First-principles data

We ran r2SCAN on RbAuF4 (space group I4/mcm) and found that its ΔE(VB1–VB2) is 0.00 eV.